DFT results

| crystal | symmetry | system | functional | remark | result |
|---|---|---|---|---|---|
| cubic ZnTe (zinc telluride) | F-43m | intrinsic-type stacking fault on the (111) plane, in-plane biaxial strain of −2% (negative = compressive) | DFT-r2SCAN | - | expansion normal to the fault 0.024 Å; step in an electron's potential energy across the fault (going towards the cation face) -0.025 eV |
| dissociation of adsorbed AlHI<sub>2</sub> into adsorbed AlHI and I on the Al/Ni-terminated NiAl(110) surface | - | - | optB88-vdW//rev-vdW-DF2 | the same calculation in rev-vdW-DF2 missed its lab check | activation barrier from the adsorbed reactant 0.12 eV; energy of the transition state relative to the gas-phase reactant -2.00 eV |
| diamond cubic Si | Fd-3m | Sn on Si's site next to interstitial N, charge -1, Cs symmetry, local vibrational mode: the 2nd highest of 3 | HSE06 at r2SCAN's lattice | - | harmonic wavenumber (64-site cell, one k-point) 756 cm-1 |
| gaseous Hf(OMe)3 | - | name: trimethoxohafnium | CCSD(T)//ωB97X-D3(BJ) | not checked against measurements | vertical ionization energy 6.20 eV; adiabatic ionization energy 5.96 eV; vertical electron affinity 0.43 eV; adiabatic electron affinity 0.48 eV; anion vertical detachment energy 0.50 eV |
| 4H-carborundum | P6<sub>3</sub>mc | Si on the C site adjacent to O at an interstitial site, 4H polytype, charge -2, Cs symmetry, atom: the defect's O, with 3 Si as neighbours | DFT-r2SCAN | - | single-atom (Einstein) wavenumber (stiffest axis, with all other atoms held) 699 cm-1; single-atom (Einstein) wavenumber (middle axis, with all other atoms held) 601 cm-1; single-atom (Einstein) wavenumber (softest axis, with all other atoms held) 480 cm-1 |
| interstitial H at the coincidence interface of tetragonal MoSi2(110) with Ru(0001) | - | one solute atom per 1.24 nm², matched at 7:19 surface cells, rotated by 4.2°, Ru strained by 1.6% and 1.3% | DFT-r2SCAN | this method missed its lab check; an idealized interface, with no sites tried inside the Ru; the conductor would break within itself first | Rice-Wang change in the work of separation per solute atom (negative if embrittling) (solute on the Ru fracture surface) -0.85 eV; change in the work of separation per area (solute on the Ru fracture surface) -0.11 J/m² |
| amorphous oxide with a metal composition of In:Ga:Zn = 5:1:3 | - | In atom (bonded to 6 O; 3.91 Å from the defect) at an O vacancy (charge 0; the missing O was bonded to 2 In and 1 Zn; nearest metals In at 1.4 Å, In at 2.1 Å, Zn at 2.2 Å, In at 3.2 Å and Zn at 3.3 Å) | LAK on r2SCAN geometries | such values missed their lab check, which had only other elements; a learned potential made the glass | quadrupole coupling C_Q of ¹¹⁵In 184 MHz |
| hydroxylated α-Al2O3(0001), with 15.3 bridging OH per nm² | - | band of the O-H stretch of OH bonded to two Al (the higher in wavenumber of 2 such; 3 modes per cell) at the reacting site before the step O-H* + SiCl4 → O-SiCl3* + HCl, 1.4 nm² cell | DFT-PBEsol | not checked against measurements | infrared intensity (per cell, field normal to the surface) 35 km/mol |
| wurtzite Al<sub>0.67</sub>Sc<sub>0.33</sub>N alloyed with Y at 2.08% of the cation sites | - | cell relaxed to zero stress, single Al<sub>31</sub>Sc<sub>16</sub>YN<sub>48</sub> SQS, lowest-energy polarization inversion path found with no imposed uniformity, 48 f.u. | r2SCAN+rVV10 | - | volume per cation site (at the transition state) 23.59 Å³; c/a ratio (at the transition state) 1.522; calculated band gap (at the transition state) 3.09 eV |
| O vacancy binding two H atoms in amorphous Ga-Zn-O (Ga:Zn = 5:1) | - | site-averaged | DD-PBE0 | a learned potential made the glass; not checked against measurements | transition level below conduction band (+2/0) 0.67 eV; transition level below conduction band (+2/0, after any downhill hop at each charge) 0.80 eV |
| the reaction iPr-amd* + HI* → HiPr-amd* + I* on Cu(111) | - | HiPr-amd: N,N'-diisopropylacetamidine, iPr-amd: N,N'-diisopropylacetamidinate | harmonic transition-state theory on optB88-vdW//rev-vdW-DF2 | the same calculation in rev-vdW-DF2 missed its lab check on barriers; probably too high; no saddle, as the path falls straight to the products | log10 of the forward rate constant in s⁻¹ (200 °C, per site at unit coverages) 13.0; log10 of the forward rate constant in s⁻¹ (300 °C, per site at unit coverages) 13.1; log10 of the forward rate constant in s⁻¹ (400 °C, per site at unit coverages) 13.1; log10 of the backward rate constant in s⁻¹ (300 °C, per site at unit coverages) -0.3 |
| Si0.5Ge0.5(100)-(2×1), with one H on each dimer atom, then modified (H replaced by F: 3.3 per nm²) | - | recoil ejection of F from the surface, momentum imparted along the outward normal to the topmost atom, F, held to the surface by 1 F-Si bond, 1.22 nm² surface cell at 0 K | DFT-r2SCAN | not checked against measurements | frozen-atom removal energy (to take neutral F far away with every atom frozen) 5.84 eV |
| amorphous oxide with a metal composition of In:Ga:Zn = 1:1:4 | - | Zn atom (bonded to 5 O; 3.73 Å from the defect) at an O vacancy holding one H (charge +1; as H on metal; the missing O was bonded to 4 Zn; nearest metals Zn at 1.9 Å, Zn at 2.1 Å, Zn at 2.4 Å, Zn at 2.8 Å and Zn at 2.9 Å) | DFT-r2SCAN | not checked against measurements; a learned potential made the glass; without the cell's charged background, about 0.2 eV higher per unit of positive charge; with the core hole its sign may differ | initial-state Zn 1s binding-energy shift (relative to its element's mean in the defect-free film) 0.17 eV; initial-state Zn 1s binding-energy shift (relative to the same atom without the defect) 0.00 eV |
| Na–Kr pair (neutral atoms, isolated) | - | lowest electronic state found, unrestricted calculation | scalar-relativistic CCSD(T) | unlike r2SCAN's | net number of unpaired spins (0.3 Å apart) 1 |
| pristine molybdenum (110) substrate | - | N atom (in C4H12NSi; bonded to 2 C and Si, and to Mo of the surface) of reacted SiMe3(NMe2) (split into C4H12NSi (on Mo) and CH3 (on Mo)), adsorbed at a surface density of 0.89 × 10¹⁴ per cm² | PBEsol ΔSCF on r2SCAN+rVV10 geometries | its lab check passed, but had no case like this; other products may be lower | core-level N 1s binding energy (from the Fermi level, calibrated to one measured line) 399.27 eV |
| amorphous HfO<sub>2</sub> with 6.7 OH/nm² | - | reaction [C4H9S]* + HfI4 → I* + [C4H9S]HfI3 at a full inhibitor layer of butanethiol (bound by BuSH + OH* → C4H9S* + H2O; 3.3 per nm²), slab cell with a surface area of 1.19 nm² | r2SCAN+rVV10 | not checked against measurements; from a constrained structure, not a true saddle; one patch of a glass that a learned potential made | transition-state energy (relative to the separated reactants) -0.55 eV; activation barrier (from the adsorbed state) 0.68 eV |